DFT results

rev-vdW-DF2 predicts that PS2 in P-3m1 has a crystal density of 2.90 g/cm^3, an energy above the lowest-energy combination of other phases of 96 meV/atom and a N(EF) of 0.37 per eV per atom.
r2SCAN+rVV10 gives tetragonal Nb2Fe2SnTe in P-4m2, tetragonal a crystal density of 8.74 g/cm^3, an energy above the lowest-energy combination of other phases of 85 meV/atom and an atomization energy per atom of 5.06 eV/atom.
r²SCAN gives triclinic Zn3Be11S13 in P1, triclinic a crystal density of 2.83 g/cm^3, an energy above the lowest-energy combination of other phases of 49 meV/atom and an atomization energy per atom of 4.23 eV/atom.
r²SCAN gives monoclinic BaLa2TiO6 in Pc, monoclinic a crystal density of 6.17 g/cm^3, an energy above the lowest-energy combination of other phases of 85 meV/atom and an atomization energy per atom of 6.62 eV/atom.
r²SCAN predicts that monoclinic Cu3AsSe3S in Cm, monoclinic has a crystal density of 5.41 g/cm^3, an energy above the lowest-energy combination of other phases of 13 meV/atom, an atomization energy per atom of 3.35 eV/atom and a N(EF) of 0.20 per eV per atom.
r²SCAN predicts that orthorhombic Al2CO in Pna2_1, orthorhombic has a crystal density of 3.06 g/cm^3, an energy above the lowest-energy combination of other phases of 82 meV/atom and an atomization energy per atom of 5.84 eV/atom. Experiment gives Al2CO (wurtzite, P63mc) a density of 3.09 g/cm³ (X-ray density).
r²SCAN predicts that monoclinic MgHfZrN3 in C2/m, monoclinic has a crystal density of 8.13 g/cm^3, an energy above the lowest-energy combination of other phases of 38 meV/atom, an atomization energy per atom of 6.42 eV/atom and a N(EF) of 0.21 per eV per atom.
r²SCAN gives rhombohedral Ir3Bi2S2 in R-3m, rhombohedral a crystal density of 12.66 g/cm^3, an energy above the lowest-energy combination of other phases of 214 meV/atom, an atomization energy per atom of 4.63 eV/atom and a N(EF) of 0.35 per eV per atom.